According to r²SCAN+rVV10, Cd₂PbI₃Cl₃ in R3, No. 146 has a density of 4.87 g/cm³, an energy above competing phases of 129 meV/atom and a cohesive energy of 2.51 eV/atom.
According to r²SCAN+rVV10, rubidium copper bromide (RbCu₂Br₃) in Cmcm, No. 63 has a density of 4.62 g/cm³, an energy above competing phases of 5 meV/atom and a cohesive energy of 3.15 eV/atom.
At the r2SCAN level, LiPdCuAu in P4/nmm shows a density of 11.14 g/cm³, an energy above competing phases of 36 meV/atom, a cohesive energy of 3.56 eV/atom and a states at Fermi level of 0.24 per eV per atom.
At the r²SCAN+rVV10 level, sodium strontium oxide (Na₂Sr₃O₄) in R3̄m, No. 166 shows a density of 4.36 g/cm³, an energy above competing phases of 13 meV/atom and a cohesive energy of 4.64 eV/atom.
At the r²SCAN+rVV10 level, KGeBr₃ in Cc, No. 9 shows a density of 3.52 g/cm³ and a cohesive energy of 3.03 eV/atom.
At the r2SCAN level, Mg3Ga2Al4 in P-62m shows a density of 3.19 g/cm³, an energy above competing phases of 25 meV/atom, a cohesive energy of 2.86 eV/atom and a states at Fermi level of 0.29 per eV per atom.
At the r²SCAN+rVV10 level, HgBN in Pma2 shows a density of 7.61 g/cm³, a cohesive energy of 4.83 eV/atom and a states at Fermi level of 0.058 per eV per atom.
At the BEEF-vdW level, potassium thallium oxide (K₃TlO₂) in Iba2, No. 45 shows a density of 3.93 g/cm³.